First-principles data

Ta2WTi [Fm-3m]
functional: HSE06
calculated bandgap: 0.00 eV